Calculations on H3 P11 (Cm) with r2SCAN+rVV10 yield a density of states effective mass of holes of 1.7 m_e, a N_v at 300 K of 5.5e+19 per cm³ and a splitting of the top two valence bands of 0.48 eV. With r2SCAN, we obtain for the Ca-In-Sn compound CaIn3Sn (Cmcm) a main component V_zz of the EFG tensor at Ca of 0.86 ×10²¹ V/m², an EFG asymmetry parameter η at the Ca site of 0.53, an abs(C_Q) for Ca of 0.846 MHz, a highest-frequency Ca NQR line of 0.176 MHz, a main component V_zz of the EFG tensor at Sn of -7.07 ×10²¹ V/m² and an EFG asymmetry parameter η at the Sn site of 0.05.